## monoclinic Sr6Ca5La3 (Pm, no. 6)
PBEsol results
formation energy: 0.12 eV/atom

## monoclinic YCl3 (C2/m, no. 12)
r2SCAN results
one-third of the trace of the high-frequency dielectric tensor: 2.804

## I-Cu2WS4, two-dimensional (2D) nanosheet, 3-layer stack
LDA results
CBM depth below vacuum: 4.35 eV

## cubic Ba2ZnMoO6 (Fm-3m, no. 225), neutral Zn vacancy, 40-atom simulation cell
PBEsol results
remark: doubtful: the moment doesn't fit the electron count, so bands are partly filled on this k-mesh
net spin magnetic moment per cell: 0.743 μB
largest on-site spin moment: 0.077 μB

## NaCuSe (P4/nmm)
HSE06 results
calculated largest energy gap near the Fermi level: 1.260 eV
calculated E_LUMO − E_HOMO: 1.260 eV

## HT-LiCoO2
r2SCANh results
calculated largest energy gap near the Fermi level: 3.345 eV
calculated E_LUMO − E_HOMO: 3.345 eV

## orthorhombic Mg2Zn2SnSiO8 (Imm2, no. 44)
MACE-MPA-0 (machine-learned potential) results
formation energy: -2.21 eV/atom

## Na3SbS4 (I-43m)
r2SCAN results
formation energy: -0.95 eV/atom

## Ge5C (P3m1), neutral C vacancy, 24-atom cell
PBEsol results
mean density of states in a window of roughly ±0.4 eV centred on EF: 0.230 states/eV per atom

## Sn3Hf3S6Te4Se2 (P3)
PBE results
remark: doubtful: it includes the strain energy of another functional's geometry
formation energy: -0.74 eV/atom

## trigonal LaYO3 (P-3m1, no. 164)
HSE06@PBE results
calculated band gap: 5.72 eV

## ThSiO4 (I41/amd), neutral Th vacancy, 36-atom cell
r2SCAN+D4 results
net spin magnetic moment per cell: 4 μB
largest on-site spin moment: 0.397 μB

## monoclinic ordered CdS0.2Se0.8 (Cm, no. 8), substitutional Ag impurity at the Cd site (site 2 of 5), 1-in-15 replacement
PBEsol results
a: 7.377 Å
unit cell dimension b: 4.259 Å
c: 17.56 Å
⟨dNN⟩ (dopant site, 4-fold coordination): 2.571 Å
relative change in volume per atom: -0.808 %

## (0001) hexagonal ScCd3 surface (P6_3/mmc, no. 194), d_slab = 7.2 Å
SevenNet-l3i5 (machine-learned potential) results
surface energy γ: 0.67 J/m2

## (010) marcasite-type FeSe2 surface, d_slab = 14.5 Å
PBE results
remark: doubtful
surface energy γ: 0.94 J/m2

## (11-20) trigonal CdZn2Te3 surface (P3m1, no. 156), d_slab = 8.9 Å
PBEsol results
CBM depth below vacuum: 3.71 eV

## trigonal GaAs (P-3m1, no. 164), substitutional Zn impurity at the Ga site, 1-in-18 replacement
r2SCAN results
remark: doubtful: it includes the strain energy of another functional's geometry
energy of substitution: 0.23 eV

## monoclinic W2MoSiGe5 (C2, no. 5)
SevenNet-0 (machine-learned potential) results
formation energy: -0.12 eV/atom

## tetragonal HfC (I4/mmm, no. 139), neutral Hf vacancy, (001) biaxial strain ε = +0.5%, 32-atom cell, Hf-rich limit
MACE-MPA-0 (machine-learned potential) results
ΔEf: 8.07 eV

## (11-20) AlN surface, d_slab = 6.3 Å
PBE results
mean nearest-neighbour distance: 1.830 Å
distance between the top and bottom atomic planes of the slab: 4.678 Å
minimum interatomic distance: 1.797 Å

## tetragonal ordered In0.5Al0.5P (P-4m2, no. 115)
r2SCAN results
formation energy: -0.54 eV/atom

## Nb2WCN2 (P3m1)
r2SCAN results
mean density of states in a window of roughly ±0.4 eV centred on EF: 0.143 states/eV per atom

## hexagonal NbMoN2 (P-6m2, no. 187), substitutional W impurity at the Nb site, 1-in-8 replacement
PBEsol results
mean density of states in a window of roughly ±0.4 eV centred on EF: 0.421 states/eV per atom

## trigonal CaH2O2 (P-3m1, no. 164), two-dimensional (2D) nanosheet, 2-layer stack
vdW-DF-cx results
cleavage energy Ecl: 0.55 J/m2

## CoRu, thin film exposing the (001) face, ca. 12 Å thick, outermost ruthenium exchanged for manganese
optB88-vdW results
calculated band gap: 0.00 eV

## (001) orthorhombic CoPt surface (Pmma, no. 51), d_slab = 4.6 Å
AM05 results
work function φ: 5.38 eV

## (010) orthorhombic TiPtSi2 surface (Pmc2_1, no. 26), d_slab = 18.7 Å
r2SCAN results
calculated band gap: 0.00 eV

## tetragonal MgSnZn8O10 (P-4, no. 81)
PBEsol results
formation energy: -1.54 eV/atom

## hexagonal NbSeTe (P6_3mc, no. 186)
PBE+D3(BJ) results
mean density of states in a window of roughly ±0.2 eV centred on EF: 0.998 states/eV per atom

## (100) orthorhombic TiSi surface (Cmmm, no. 65), d_slab = 7.3 Å
LDA results
work function φ: 4.11 eV

## (110) tetragonal Li3Ag2 surface (P4/mmm, no. 123), d_slab = 4.5 Å
r2SCAN results
remark: doubtful: it includes the strain energy of another functional's geometry
surface energy γ: 0.62 J/m2

## monoclinic InSbTe3 (C2/m, no. 12), two-dimensional (2D) nanosheet, 1 layer thick
PBE+D3(BJ) results
cleavage energy Ecl: 0.44 J/m2